With rev-vdW-DF2, we obtain for a 4-atom Pt cluster on bare monoclinic HfO2(-111) (lowest form found, unreacted with the surface) (remark: the same calculation in r2SCAN+rVV10 missed its lab check; rests on an intact structure that is metastable against reacting with the surface) a binding energy per atom relative to isolated adatoms (positive = bound) of 1.24 eV and a single-atom removal energy, referenced to an isolated adatom on the surface of 1.74 eV.
Calculations on gaseous Zn4(C2H7N2)4(Et)4 (C2H7N2 has SMILES CN(C)[NH-]) (from the crystal with space group P21/c, 4 formula units per primitive cell) with rev-vdW-DF2 yield a total dipole moment μ_tot of 1.04 D, a mean Zn-C bond length of 1.997 Å and a mean Zn-N bond length of 2.128 Å.